Relaxed structures from a DFT study of a neutral Ga atom on Si's site in H-covered 3C-SiC(001)-2×1

They can include metastable forms and reference structures, such as a clean host or a free molecule. Learned potentials proposed many of the starting structures, and made any amorphous part.

A slab (C112GaH32Si111, net moment 1 μB), relaxed in r2SCAN+rVV10 with the first 48 atoms held:
256
Lattice="12.311 0 0 0 12.311 0 0 0 30" pbc="T T F"
H 0.355 1.539 6
H 2.723 1.539 6
H 6.511 1.539 6
H 8.878 1.539 6
H 0.355 4.617 6
H 2.723 4.617 6
H 6.511 4.617 6
H 8.878 4.617 6
H 0.355 7.694 6
H 2.723 7.694 6
H 6.511 7.694 6
H 8.878 7.694 6
H 0.355 10.772 6
H 2.723 10.772 6
H 6.511 10.772 6
H 8.878 10.772 6
C 0.739 1.539 7.01
C 2.339 1.539 7.01
C 6.894 1.539 7.01
C 8.494 1.539 7.01
C 0.739 4.617 7.01
C 2.339 4.617 7.01
C 6.894 4.617 7.01
C 8.494 4.617 7.01
C 0.739 7.694 7.01
C 2.339 7.694 7.01
C 6.894 7.694 7.01
C 8.494 7.694 7.01
C 0.739 10.772 7.01
C 2.339 10.772 7.01
C 6.894 10.772 7.01
C 8.494 10.772 7.01
Si 0 0 7.913
Si 3.078 0 7.913
Si 6.156 0 7.913
Si 9.233 0 7.913
Si 0 3.078 7.913
Si 3.078 3.078 7.913
Si 6.156 3.078 7.913
Si 9.233 3.078 7.913
Si 0 6.156 7.913
Si 3.078 6.156 7.913
Si 6.156 6.156 7.913
Si 9.233 6.156 7.913
Si 0 9.233 7.913
Si 3.078 9.233 7.913
Si 6.156 9.233 7.913
Si 9.233 9.233 7.913
C 4.617 0 8.925
C 10.772 0 8.925
C 4.617 3.078 8.925
C 10.772 3.078 8.925
C 4.617 6.156 8.925
C 10.772 6.156 8.925
C 4.617 9.233 8.925
C 10.772 9.233 8.925
C 1.539 0 9.146
C 7.694 0 9.146
C 1.539 3.078 9.146
C 7.694 3.078 9.146
C 1.539 6.156 9.146
C 7.694 6.156 9.146
C 1.539 9.233 9.146
C 7.694 9.233 9.146
Si 4.617 1.539 10.098
Si 10.772 1.539 10.098
Si 4.617 4.617 10.098
Si 10.772 4.617 10.098
Si 4.617 7.694 10.098
Si 10.772 7.694 10.098
Si 4.617 10.772 10.098
Si 10.772 10.772 10.098
Si 1.539 1.539 10.156
Si 7.694 1.539 10.155
Si 1.539 4.617 10.156
Si 7.694 4.617 10.155
Si 1.539 7.694 10.156
Si 7.694 7.694 10.155
Si 1.539 10.772 10.156
Si 7.694 10.772 10.155
C 3.108 1.539 11.212
C 6.126 1.539 11.211
C 9.263 1.539 11.211
C 12.281 1.539 11.211
C 3.108 4.617 11.211
C 6.126 4.617 11.211
C 9.263 4.617 11.211
C 12.281 4.617 11.211
C 3.108 7.694 11.211
C 6.126 7.694 11.211
C 9.263 7.694 11.211
C 12.281 7.694 11.211
C 3.108 10.772 11.212
C 6.126 10.772 11.211
C 9.263 10.772 11.211
C 12.281 10.772 11.211
Si 3.1 0 12.298
Si 6.135 0 12.298
Si 9.255 0 12.298
Si 12.289 0 12.298
Si 3.1 3.078 12.299
Si 6.135 3.078 12.299
Si 9.254 3.078 12.298
Si 12.289 3.079 12.298
Si 3.1 6.156 12.299
Si 6.134 6.156 12.299
Si 9.254 6.156 12.298
Si 12.289 6.156 12.299
Si 3.1 9.233 12.299
Si 6.135 9.233 12.299
Si 9.254 9.233 12.298
Si 12.289 9.233 12.298
C 1.538 0 13.368
C 4.618 0 13.404
C 7.695 0 13.37
C 10.772 0 13.404
C 1.539 3.078 13.37
C 4.617 3.078 13.404
C 7.695 3.079 13.37
C 10.771 3.079 13.404
C 1.539 6.156 13.37
C 4.617 6.156 13.405
C 7.694 6.156 13.37
C 10.771 6.156 13.405
C 1.539 9.233 13.37
C 4.617 9.233 13.404
C 7.695 9.233 13.37
C 10.771 9.232 13.404
Si 1.539 1.539 14.468
Si 4.618 1.539 14.48
Si 7.695 1.539 14.47
Si 10.771 1.539 14.48
Si 1.539 4.617 14.47
Si 4.618 4.617 14.482
Si 7.694 4.617 14.471
Si 10.77 4.617 14.482
Si 1.539 7.694 14.47
Si 4.618 7.694 14.482
Si 7.694 7.694 14.471
Si 10.77 7.694 14.482
Si 1.539 10.772 14.468
Si 4.618 10.772 14.48
Si 7.695 10.772 14.47
Si 10.771 10.772 14.48
C 3.079 1.538 15.56
C 6.155 1.54 15.563
C 9.236 1.54 15.564
C 12.309 1.539 15.562
C 3.08 4.617 15.564
C 6.154 4.617 15.566
C 9.234 4.618 15.567
C 12.307 4.617 15.564
C 3.08 7.694 15.564
C 6.154 7.694 15.566
C 9.234 7.693 15.567
C 12.307 7.694 15.564
C 3.079 10.773 15.56
C 6.155 10.771 15.563
C 9.236 10.771 15.564
C 12.309 10.772 15.562
Si 3.09 0 16.648
Si 6.146 0 16.65
Si 9.246 0 16.65
Si 3.09 3.076 16.648
Si 12.301 3.077 16.649
Si 12.3 6.156 16.65
Si 3.09 9.235 16.648
Si 12.301 9.234 16.649
Si 12.301 0 16.65
Si 6.147 3.078 16.655
Si 9.241 3.079 16.654
Si 3.092 6.156 16.654
Si 6.143 6.156 16.657
Si 9.236 6.156 16.659
Si 6.147 9.233 16.655
Si 9.241 9.232 16.654
C 1.54 0 17.713
C 7.698 0 17.71
C 1.539 3.076 17.712
C 7.698 3.083 17.722
C 1.537 6.156 17.712
C 7.688 6.156 17.73
C 1.539 9.235 17.712
C 7.698 9.228 17.722
C 4.616 0 17.76
C 10.774 0 17.765
C 4.614 3.073 17.76
C 10.772 3.076 17.766
C 4.619 6.156 17.772
C 10.77 6.156 17.77
C 4.614 9.239 17.76
C 10.772 9.235 17.766
Si 1.541 1.538 18.781
Si 7.695 1.537 18.781
Si 1.541 4.615 18.776
Si 7.668 4.622 18.806
Si 1.541 7.696 18.776
Si 7.668 7.689 18.806
Si 1.541 10.773 18.781
Si 7.695 10.775 18.781
Si 4.62 1.535 18.872
Si 10.774 1.536 18.876
Si 4.623 4.607 18.875
Si 10.78 4.612 18.868
Si 4.623 7.704 18.875
Si 10.78 7.699 18.868
Si 4.62 10.776 18.872
Si 10.774 10.775 18.876
C 0.022 1.539 19.917
C 3.061 1.539 19.916
C 6.177 1.522 19.911
C 9.217 1.536 19.917
C 0.022 4.616 19.918
C 3.056 4.614 19.909
C 6.164 4.562 19.921
C 9.215 4.608 19.93
C 0.022 7.695 19.918
C 3.056 7.697 19.909
C 6.164 7.749 19.921
C 9.215 7.703 19.93
C 0.022 10.773 19.917
C 3.061 10.772 19.916
C 6.177 10.789 19.911
C 9.217 10.775 19.917
Si 2.748 6.156 20.94
Si 9.032 6.156 20.921
Si 0.352 0 20.956
Si 2.733 0 20.954
Si 6.504 0 20.952
Si 8.886 0 20.956
Si 0.352 3.076 20.956
Si 2.733 3.078 20.952
Si 6.493 3.051 20.952
Si 8.876 3.06 20.966
Si 0.356 6.156 20.951
Si 0.352 9.236 20.956
Si 2.733 9.233 20.952
Si 6.493 9.26 20.952
Si 8.876 9.251 20.966
Ga 6.313 6.156 21.095
H 3.512 6.156 22.219
H 3.444 0 22.258
H 5.793 0 22.256
H 9.604 0 22.257
H 11.95 0 22.259
H 5.798 3.021 22.265
H 3.447 3.087 22.254
H 9.597 3.067 22.265
H 11.947 3.081 22.257
H 9.578 6.156 22.3
H 11.949 6.156 22.254
H 3.447 9.225 22.254
H 9.596 9.244 22.265
H 11.947 9.231 22.257
H 5.798 9.29 22.265
H 6.103 6.156 22.626

A slab (C112GaH32Si111, net moment 1 μB), relaxed in r2SCAN+rVV10 with the first 48 atoms held:
256
Lattice="12.311 0 0 0 12.311 0 0 0 30" pbc="T T F"
H 0.355 1.539 6
H 2.723 1.539 6
H 6.511 1.539 6
H 8.878 1.539 6
H 0.355 4.617 6
H 2.723 4.617 6
H 6.511 4.617 6
H 8.878 4.617 6
H 0.355 7.694 6
H 2.723 7.694 6
H 6.511 7.694 6
H 8.878 7.694 6
H 0.355 10.772 6
H 2.723 10.772 6
H 6.511 10.772 6
H 8.878 10.772 6
C 0.739 1.539 7.01
C 2.339 1.539 7.01
C 6.894 1.539 7.01
C 8.494 1.539 7.01
C 0.739 4.617 7.01
C 2.339 4.617 7.01
C 6.894 4.617 7.01
C 8.494 4.617 7.01
C 0.739 7.694 7.01
C 2.339 7.694 7.01
C 6.894 7.694 7.01
C 8.494 7.694 7.01
C 0.739 10.772 7.01
C 2.339 10.772 7.01
C 6.894 10.772 7.01
C 8.494 10.772 7.01
Si 0 0 7.913
Si 3.078 0 7.913
Si 6.156 0 7.913
Si 9.233 0 7.913
Si 0 3.078 7.913
Si 3.078 3.078 7.913
Si 6.156 3.078 7.913
Si 9.233 3.078 7.913
Si 0 6.156 7.913
Si 3.078 6.156 7.913
Si 6.156 6.156 7.913
Si 9.233 6.156 7.913
Si 0 9.233 7.913
Si 3.078 9.233 7.913
Si 6.156 9.233 7.913
Si 9.233 9.233 7.913
C 4.617 0 8.921
C 10.772 0 8.92
C 4.617 3.078 8.921
C 10.772 3.078 8.921
C 4.617 6.155 8.921
C 10.772 6.155 8.921
C 4.617 9.233 8.921
C 10.772 9.233 8.92
C 1.538 0 9.143
C 7.695 0 9.143
C 1.539 3.078 9.143
C 7.695 3.078 9.143
C 1.539 6.155 9.143
C 7.695 6.155 9.143
C 1.538 9.233 9.143
C 7.695 9.233 9.143
Si 4.617 1.539 10.1
Si 10.772 1.54 10.1
Si 4.617 4.617 10.101
Si 10.772 4.617 10.1
Si 4.617 7.694 10.1
Si 10.772 7.694 10.1
Si 4.617 10.772 10.099
Si 10.772 10.772 10.098
Si 1.539 1.539 10.157
Si 7.695 1.539 10.157
Si 1.539 4.617 10.157
Si 7.694 4.617 10.157
Si 1.539 7.694 10.157
Si 7.694 7.694 10.157
Si 1.538 10.772 10.156
Si 7.695 10.772 10.156
C 3.108 1.539 11.209
C 6.126 1.539 11.209
C 9.264 1.54 11.208
C 12.28 1.54 11.208
C 3.108 4.617 11.209
C 6.126 4.617 11.209
C 9.264 4.617 11.209
C 12.28 4.617 11.209
C 3.108 7.694 11.209
C 6.126 7.694 11.209
C 9.264 7.694 11.209
C 12.28 7.694 11.209
C 3.107 10.772 11.207
C 6.126 10.772 11.207
C 9.265 10.772 11.206
C 12.279 10.772 11.206
Si 3.099 0 12.299
Si 6.134 0 12.299
Si 9.256 -0.001 12.298
Si 12.288 0 12.298
Si 3.1 3.078 12.302
Si 6.134 3.078 12.302
Si 9.255 3.079 12.301
Si 12.289 3.079 12.301
Si 3.099 6.155 12.302
Si 6.134 6.155 12.302
Si 9.255 6.155 12.302
Si 12.29 6.155 12.301
Si 3.099 9.234 12.299
Si 6.134 9.234 12.299
Si 9.256 9.234 12.299
Si 12.288 9.234 12.298
C 4.617 -0.001 13.399
C 10.772 0.001 13.403
C 1.538 3.079 13.368
C 4.617 3.078 13.403
C 7.695 3.078 13.368
C 10.772 3.079 13.404
C 1.538 6.155 13.368
C 4.617 6.155 13.403
C 7.695 6.155 13.368
C 10.772 6.155 13.404
C 1.536 9.235 13.363
C 4.617 9.234 13.4
C 7.697 9.235 13.363
C 10.772 9.232 13.403
C 1.536 12.309 13.363
C 7.697 12.309 13.363
Si 1.538 1.536 14.468
Si 4.616 1.537 14.483
Si 7.695 1.536 14.468
Si 10.772 1.541 14.486
Si 1.543 4.617 14.476
Si 4.617 4.617 14.489
Si 7.69 4.617 14.476
Si 10.772 4.617 14.487
Si 1.538 7.698 14.468
Si 4.617 7.696 14.483
Si 7.695 7.697 14.468
Si 10.772 7.692 14.486
Si 1.539 10.772 14.469
Si 4.616 10.772 14.481
Si 7.694 10.772 14.469
Si 10.772 10.772 14.482
C -0.001 1.541 15.564
C 3.071 1.532 15.552
C 6.162 1.532 15.552
C 9.234 1.541 15.564
C -0.001 4.617 15.565
C 3.08 4.617 15.567
C 6.152 4.617 15.567
C 9.234 4.617 15.566
C 3.071 7.702 15.552
C 6.162 7.701 15.552
C 9.234 7.692 15.564
C 12.31 7.692 15.564
C -0.001 10.772 15.561
C 3.079 10.772 15.56
C 6.154 10.772 15.56
C 9.234 10.772 15.561
Si 3.09 0 16.651
Si 6.143 0 16.651
Si 9.242 0 16.651
Si 12.302 0 16.651
Si 3.097 3.068 16.654
Si 6.136 3.068 16.654
Si 9.239 3.08 16.66
Si 12.305 3.08 16.659
Si 3.097 6.166 16.654
Si 6.136 6.166 16.654
Si 9.239 6.153 16.659
Si 12.305 6.153 16.659
Si 3.09 9.233 16.651
Si 6.143 9.233 16.652
Si 9.242 9.233 16.652
Si 12.302 9.233 16.652
C 1.54 0.001 17.715
C 7.694 0.001 17.714
C 4.616 2.996 17.716
C 1.543 3.082 17.725
C 7.689 3.082 17.725
C 1.543 6.151 17.725
C 4.616 6.238 17.716
C 7.689 6.151 17.725
C 1.539 9.232 17.715
C 7.693 9.232 17.715
C 10.772 3.079 17.768
C 10.772 6.154 17.768
C 4.616 9.245 17.768
C 10.772 9.235 17.76
C 4.617 12.3 17.768
C 10.772 12.309 17.76
Si 1.542 1.541 18.786
Si 7.691 1.541 18.786
Si 1.539 4.617 18.811
Si 7.693 4.617 18.812
Si 1.542 7.693 18.786
Si 7.691 7.693 18.786
Si 1.54 10.772 18.782
Si 7.692 10.772 18.782
Si 4.617 1.538 18.866
Si 10.772 1.535 18.869
Ga 4.618 4.617 18.893
Si 10.771 4.617 18.883
Si 4.617 7.696 18.866
Si 10.772 7.698 18.869
Si 4.617 10.772 18.873
Si 10.772 10.772 18.873
C 0.015 1.533 19.916
C 3.056 1.54 19.926
C 6.177 1.54 19.926
C 9.219 1.533 19.916
C 0.005 4.617 19.934
C 9.228 4.617 19.933
C 0.014 7.7 19.916
C 3.056 7.694 19.926
C 6.177 7.693 19.926
C 9.218 7.7 19.916
C 0.019 10.772 19.914
C 3.058 10.772 19.918
C 6.175 10.772 19.918
C 9.214 10.772 19.914
C 2.97 4.617 20.034
C 6.262 4.616 20.033
Si 0.315 3.067 20.959
Si 2.717 3.059 20.991
Si 6.519 3.059 20.992
Si 8.918 3.066 20.96
Si 0.315 6.167 20.959
Si 2.717 6.175 20.991
Si 6.518 6.174 20.992
Si 8.918 6.166 20.959
Si 0.347 9.237 20.955
Si 2.729 9.236 20.956
Si 6.504 9.236 20.956
Si 8.887 9.237 20.955
Si 0.347 12.307 20.955
Si 2.729 12.309 20.956
Si 6.504 12.309 20.957
Si 8.886 12.308 20.955
H 3.39 3.013 22.317
H 5.841 3.014 22.316
H 9.632 3.057 22.264
H 11.921 3.057 22.267
H 3.389 6.221 22.317
H 5.842 6.22 22.316
H 9.63 6.176 22.264
H 11.92 6.176 22.266
H 3.435 9.241 22.263
H 5.797 9.241 22.263
H 9.601 9.238 22.258
H 11.944 9.238 22.258
H 3.436 12.304 22.263
H 5.797 12.303 22.263
H 9.601 12.306 22.257
H 11.944 12.307 22.258

A slab (C112GaH32Si111, net moment 1 μB), relaxed in r2SCAN+rVV10 with the first 48 atoms held:
256
Lattice="12.311 0 0 0 12.311 0 0 0 30" pbc="T T F"
H 0.355 1.539 6
H 2.723 1.539 6
H 6.511 1.539 6
H 8.878 1.539 6
H 0.355 4.617 6
H 2.723 4.617 6
H 6.511 4.617 6
H 8.878 4.617 6
H 0.355 7.694 6
H 2.723 7.694 6
H 6.511 7.694 6
H 8.878 7.694 6
H 0.355 10.772 6
H 2.723 10.772 6
H 6.511 10.772 6
H 8.878 10.772 6
C 0.739 1.539 7.01
C 2.339 1.539 7.01
C 6.894 1.539 7.01
C 8.494 1.539 7.01
C 0.739 4.617 7.01
C 2.339 4.617 7.01
C 6.894 4.617 7.01
C 8.494 4.617 7.01
C 0.739 7.694 7.01
C 2.339 7.694 7.01
C 6.894 7.694 7.01
C 8.494 7.694 7.01
C 0.739 10.772 7.01
C 2.339 10.772 7.01
C 6.894 10.772 7.01
C 8.494 10.772 7.01
Si 0 0 7.913
Si 3.078 0 7.913
Si 6.156 0 7.913
Si 9.233 0 7.913
Si 0 3.078 7.913
Si 3.078 3.078 7.913
Si 6.156 3.078 7.913
Si 9.233 3.078 7.913
Si 0 6.156 7.913
Si 3.078 6.156 7.913
Si 6.156 6.156 7.913
Si 9.233 6.156 7.913
Si 0 9.233 7.913
Si 3.078 9.233 7.913
Si 6.156 9.233 7.913
Si 9.233 9.233 7.913
C 4.617 0 8.922
C 10.772 0 8.922
C 4.617 3.078 8.922
C 10.772 3.078 8.922
C 4.617 6.155 8.922
C 10.772 6.155 8.922
C 4.617 9.233 8.922
C 10.772 9.233 8.922
C 1.539 0.001 9.143
C 7.694 0 9.144
C 1.539 3.078 9.144
C 7.694 3.078 9.144
C 1.539 6.155 9.144
C 7.694 6.155 9.144
C 1.539 9.233 9.143
C 7.694 9.233 9.144
Si 4.617 1.539 10.1
Si 10.772 1.539 10.1
Si 4.617 4.617 10.1
Si 10.772 4.617 10.1
Si 4.617 7.694 10.1
Si 10.772 7.694 10.1
Si 4.616 10.772 10.099
Si 10.773 10.772 10.099
Si 1.539 1.54 10.156
Si 7.694 1.539 10.156
Si 1.539 4.617 10.156
Si 7.694 4.617 10.157
Si 1.539 7.694 10.156
Si 7.694 7.694 10.156
Si 1.539 10.772 10.154
Si 7.694 10.772 10.156
C 3.107 1.54 11.209
C 6.126 1.54 11.209
C 9.263 1.54 11.209
C 12.281 1.54 11.209
C 3.107 4.617 11.209
C 6.126 4.617 11.21
C 9.263 4.617 11.21
C 12.281 4.617 11.209
C 3.107 7.694 11.209
C 6.126 7.694 11.209
C 9.263 7.694 11.209
C 12.281 7.694 11.209
C 3.106 10.772 11.207
C 6.125 10.772 11.208
C 9.264 10.772 11.208
C 12.283 10.772 11.207
Si 3.098 0 12.298
Si 6.134 0 12.298
Si 9.255 0 12.298
Si 12.291 0 12.298
Si 3.1 3.079 12.301
Si 6.135 3.078 12.301
Si 9.254 3.078 12.301
Si 12.289 3.079 12.301
Si 3.1 6.155 12.301
Si 6.135 6.155 12.301
Si 9.254 6.155 12.301
Si 12.289 6.155 12.301
Si 3.098 9.234 12.298
Si 6.134 9.233 12.298
Si 9.255 9.233 12.298
Si 12.291 9.234 12.298
C 1.539 0.001 13.369
C 7.694 0 13.366
C 1.539 3.078 13.37
C 4.617 3.079 13.403
C 7.694 3.078 13.37
C 10.772 3.079 13.403
C 1.539 6.155 13.37
C 4.617 6.155 13.403
C 7.694 6.155 13.37
C 10.772 6.155 13.403
C 1.539 9.233 13.369
C 4.614 9.235 13.398
C 7.694 9.234 13.366
C 10.775 9.235 13.398
C 4.614 12.31 13.398
C 10.775 12.31 13.398
Si 1.539 1.54 14.473
Si 4.616 1.536 14.479
Si 7.694 1.538 14.472
Si 10.773 1.536 14.479
Si 1.539 4.617 14.474
Si 4.621 4.617 14.487
Si 7.694 4.617 14.478
Si 10.767 4.617 14.487
Si 1.539 7.693 14.473
Si 4.616 7.697 14.479
Si 7.694 7.696 14.471
Si 10.773 7.697 14.479
Si 1.539 10.772 14.471
Si 4.617 10.772 14.479
Si 7.694 10.772 14.469
Si 10.772 10.772 14.479
C 3.081 1.539 15.563
C 6.147 1.533 15.555
C 9.242 1.533 15.554
C 12.307 1.539 15.563
C 3.082 4.617 15.565
C 6.156 4.617 15.57
C 9.233 4.617 15.57
C 12.307 4.617 15.565
C 3.081 7.694 15.563
C 6.147 7.7 15.554
C 9.242 7.7 15.554
C 12.307 7.694 15.563
C 3.08 10.772 15.562
C 6.152 10.772 15.558
C 9.237 10.772 15.558
C 12.308 10.772 15.562
Si 6.146 9.235 16.65
Si 9.242 9.235 16.65
Si 6.146 12.31 16.65
Si 9.242 12.31 16.65
Si 3.09 0 16.652
Si 12.298 0 16.652
Si 3.094 3.078 16.655
Si 6.152 3.069 16.657
Si 9.236 3.069 16.657
Si 12.295 3.078 16.655
Si 3.094 6.155 16.655
Si 6.152 6.164 16.657
Si 9.236 6.164 16.657
Si 12.295 6.155 16.655
Si 3.09 9.233 16.652
Si 12.299 9.233 16.652
C 1.539 0 17.713
C 7.694 2.996 17.677
C 1.539 3.076 17.71
C 1.539 6.157 17.71
C 7.694 6.238 17.677
C 1.539 9.234 17.713
C 7.694 9.248 17.713
C 7.694 12.297 17.713
C 4.618 0 17.765
C 10.771 0 17.765
C 4.621 3.08 17.775
C 10.768 3.08 17.775
C 4.621 6.153 17.775
C 10.768 6.153 17.775
C 4.618 9.233 17.765
C 10.771 9.234 17.765
Si 1.539 1.539 18.78
Si 7.694 1.525 18.774
Si 1.539 4.617 18.772
Ga 7.694 4.617 18.811
Si 1.539 7.695 18.78
Si 7.694 7.708 18.774
Si 1.539 10.772 18.782
Si 7.694 10.772 18.779
Si 4.619 1.539 18.876
Si 10.77 1.539 18.876
Si 4.608 4.616 18.895
Si 10.78 4.616 18.895
Si 4.619 7.694 18.876
Si 10.77 7.694 18.876
Si 4.618 10.772 18.875
Si 10.771 10.772 18.875
C 0.02 1.539 19.917
C 3.058 1.539 19.917
C 6.176 1.533 19.922
C 9.213 1.533 19.922
C 0.041 4.617 19.911
C 3.037 4.617 19.911
C 0.02 7.694 19.917
C 3.058 7.694 19.917
C 6.176 7.701 19.922
C 9.213 7.701 19.922
C 0.02 10.772 19.917
C 3.058 10.772 19.917
C 6.176 10.772 19.916
C 9.213 10.772 19.916
C 6.047 4.616 20.072
C 9.342 4.616 20.073
Si 0.344 6.153 20.95
Si 2.734 6.153 20.95
Si 0.348 0 20.955
Si 2.73 0 20.955
Si 0.344 3.08 20.95
Si 2.734 3.08 20.95
Si 6.475 3.062 20.974
Si 8.914 3.062 20.974
Si 6.473 6.17 20.971
Si 8.916 6.17 20.971
Si 0.348 9.233 20.955
Si 2.73 9.233 20.955
Si 6.503 9.239 20.958
Si 8.886 9.239 20.958
Si 6.503 12.306 20.958
Si 8.886 12.306 20.958
H 3.472 3.089 22.241
H 11.917 3.088 22.241
H 3.473 6.145 22.241
H 11.916 6.145 22.241
H 3.443 0.002 22.258
H 11.946 0.001 22.258
H 3.443 9.231 22.258
H 5.793 9.245 22.262
H 9.597 9.245 22.262
H 11.947 9.231 22.258
H 5.792 12.298 22.262
H 9.597 12.299 22.262
H 5.923 2.934 22.353
H 9.465 2.934 22.354
H 5.931 6.298 22.355
H 9.458 6.298 22.355

A slab (C112GaH32Si111, net moment 1 μB), relaxed in r2SCAN+rVV10 with the first 48 atoms held:
256
Lattice="12.311 0 0 0 12.311 0 0 0 30" pbc="T T F"
H 0.355 1.539 6
H 2.723 1.539 6
H 6.511 1.539 6
H 8.878 1.539 6
H 0.355 4.617 6
H 2.723 4.617 6
H 6.511 4.617 6
H 8.878 4.617 6
H 0.355 7.694 6
H 2.723 7.694 6
H 6.511 7.694 6
H 8.878 7.694 6
H 0.355 10.772 6
H 2.723 10.772 6
H 6.511 10.772 6
H 8.878 10.772 6
C 0.739 1.539 7.01
C 2.339 1.539 7.01
C 6.894 1.539 7.01
C 8.494 1.539 7.01
C 0.739 4.617 7.01
C 2.339 4.617 7.01
C 6.894 4.617 7.01
C 8.494 4.617 7.01
C 0.739 7.694 7.01
C 2.339 7.694 7.01
C 6.894 7.694 7.01
C 8.494 7.694 7.01
C 0.739 10.772 7.01
C 2.339 10.772 7.01
C 6.894 10.772 7.01
C 8.494 10.772 7.01
Si 0 0 7.913
Si 3.078 0 7.913
Si 6.156 0 7.913
Si 9.233 0 7.913
Si 0 3.078 7.913
Si 3.078 3.078 7.913
Si 6.156 3.078 7.913
Si 9.233 3.078 7.913
Si 0 6.156 7.913
Si 3.078 6.156 7.913
Si 6.156 6.156 7.913
Si 9.233 6.156 7.913
Si 0 9.233 7.913
Si 3.078 9.233 7.913
Si 6.156 9.233 7.913
Si 9.233 9.233 7.913
C 4.616 0 8.912
C 10.772 0 8.915
C 4.612 3.068 8.9
C 10.773 3.079 8.915
C 4.615 6.156 8.91
C 10.772 6.156 8.914
C 4.612 9.243 8.9
C 10.773 9.232 8.915
C 1.539 0 9.14
C 7.695 0 9.138
C 1.538 3.078 9.14
C 7.706 3.071 9.129
C 1.537 6.155 9.139
C 7.693 6.155 9.14
C 1.538 9.233 9.14
C 7.706 9.24 9.129
Si 4.62 1.54 10.104
Si 10.771 1.54 10.105
Si 4.622 4.608 10.105
Si 10.767 4.618 10.108
Si 4.622 7.704 10.105
Si 10.767 7.693 10.108
Si 4.62 10.772 10.104
Si 10.771 10.771 10.105
Si 1.54 1.54 10.159
Si 7.694 1.539 10.158
Si 1.541 4.618 10.162
Si 7.685 4.607 10.156
Si 1.541 7.693 10.162
Si 7.685 7.704 10.156
Si 1.54 10.771 10.159
Si 7.694 10.772 10.158
C 6.122 4.529 11.144
C 6.122 7.782 11.144
C 3.108 1.54 11.207
C 6.127 1.526 11.209
C 9.263 1.539 11.209
C 12.282 1.539 11.208
C 3.105 4.619 11.208
C 9.259 4.619 11.209
C 12.28 4.617 11.207
C 3.105 7.693 11.208
C 9.259 7.693 11.209
C 12.28 7.694 11.207
C 3.108 10.771 11.207
C 6.127 10.785 11.209
C 9.263 10.772 11.209
C 12.282 10.772 11.208
Si 3.102 0 12.303
Si 6.135 0 12.303
Si 9.253 0 12.305
Si 12.289 0 12.304
Si 3.102 3.083 12.304
Si 6.132 3.078 12.292
Si 9.25 3.082 12.305
Si 12.289 3.08 12.305
Si 3.095 6.156 12.321
Ga 6.133 6.156 12.309
Si 9.257 6.156 12.322
Si 12.289 6.155 12.309
Si 3.102 9.228 12.304
Si 6.132 9.233 12.292
Si 9.25 9.229 12.305
Si 12.289 9.231 12.305
C 1.539 0 13.369
C 4.617 0 13.405
C 7.695 0 13.372
C 10.772 0 13.404
C 1.538 3.079 13.37
C 4.616 3.08 13.405
C 7.692 3.08 13.37
C 10.771 3.079 13.405
C 1.524 6.156 13.372
C 7.781 6.156 13.434
C 10.786 6.156 13.407
C 1.538 9.233 13.371
C 4.616 9.231 13.405
C 7.692 9.232 13.37
C 10.771 9.232 13.405
C 4.526 6.156 13.469
Si 1.539 1.54 14.476
Si 4.616 1.543 14.485
Si 7.693 1.543 14.474
Si 10.771 1.54 14.487
Si 1.538 4.618 14.48
Si 4.603 4.625 14.492
Si 7.706 4.626 14.48
Si 10.772 4.618 14.492
Si 1.537 7.693 14.48
Si 4.603 7.686 14.492
Si 7.706 7.685 14.48
Si 10.772 7.693 14.492
Si 1.539 10.771 14.476
Si 4.616 10.768 14.485
Si 7.693 10.768 14.474
Si 10.771 10.771 14.488
C 3.079 1.538 15.568
C 6.152 1.539 15.566
C 9.236 1.539 15.568
C 12.308 1.539 15.568
C 3.069 4.607 15.583
C 6.152 4.617 15.566
C 9.245 4.607 15.582
C 12.308 4.615 15.572
C 3.069 7.705 15.583
C 6.152 7.695 15.566
C 9.245 7.704 15.582
C 12.308 7.696 15.572
C 3.079 10.773 15.568
C 6.152 10.772 15.566
C 9.236 10.772 15.568
C 12.308 10.772 15.568
Si 3.088 0 16.658
Si 6.144 0 16.656
Si 9.244 0 16.658
Si 12.299 0 16.66
Si 3.083 3.075 16.665
Si 6.144 3.081 16.655
Si 9.248 3.076 16.665
Si 12.299 3.077 16.663
Si 3.085 6.156 16.661
Si 6.143 6.156 16.653
Si 9.247 6.156 16.66
Si 12.299 6.156 16.662
Si 3.083 9.236 16.665
Si 6.144 9.23 16.655
Si 9.248 9.236 16.665
Si 12.299 9.234 16.663
C 1.538 0 17.722
C 7.693 0 17.719
C 1.535 3.073 17.728
C 7.694 3.076 17.72
C 1.536 6.156 17.726
C 7.694 6.156 17.719
C 1.535 9.238 17.728
C 7.693 9.235 17.72
C 4.616 0 17.771
C 10.772 0 17.774
C 4.616 3.076 17.773
C 10.774 3.074 17.78
C 4.616 6.156 17.772
C 10.774 6.156 17.778
C 4.616 9.235 17.773
C 10.774 9.238 17.779
Si 1.537 1.537 18.795
Si 7.693 1.539 18.789
Si 1.537 4.616 18.793
Si 7.693 4.617 18.787
Si 1.537 7.695 18.792
Si 7.694 7.694 18.787
Si 1.537 10.774 18.795
Si 7.693 10.772 18.789
Si 4.616 1.539 18.882
Si 10.773 1.537 18.888
Si 4.616 4.617 18.881
Si 10.773 4.616 18.886
Si 4.616 7.694 18.881
Si 10.773 7.695 18.886
Si 4.616 10.772 18.882
Si 10.773 10.774 18.888
C 0.019 1.536 19.933
C 3.058 1.538 19.927
C 6.174 1.538 19.925
C 9.212 1.538 19.926
C 0.019 4.616 19.93
C 3.058 4.616 19.926
C 6.174 4.616 19.924
C 9.212 4.616 19.925
C 0.019 7.695 19.93
C 3.058 7.695 19.926
C 6.174 7.695 19.924
C 9.212 7.695 19.925
C 0.019 10.775 19.933
C 3.058 10.773 19.927
C 6.174 10.773 19.925
C 9.212 10.773 19.926
Si 0.349 0 20.972
Si 2.732 0 20.966
Si 6.502 0 20.963
Si 8.883 0 20.964
Si 0.348 3.077 20.967
Si 2.731 3.078 20.963
Si 6.502 3.078 20.961
Si 8.884 3.078 20.962
Si 0.348 6.156 20.966
Si 2.731 6.156 20.963
Si 6.502 6.156 20.961
Si 8.884 6.156 20.962
Si 0.348 9.234 20.967
Si 2.731 9.234 20.963
Si 6.502 9.233 20.961
Si 8.884 9.233 20.962
H 3.446 0 22.268
H 5.79 0 22.267
H 9.598 0 22.267
H 11.951 0 22.277
H 3.443 3.078 22.267
H 5.79 3.078 22.265
H 9.597 3.077 22.266
H 11.95 3.076 22.272
H 3.443 6.156 22.266
H 5.79 6.156 22.264
H 9.597 6.156 22.265
H 11.95 6.156 22.271
H 3.443 9.234 22.267
H 5.79 9.233 22.265
H 9.596 9.234 22.266
H 11.95 9.234 22.272
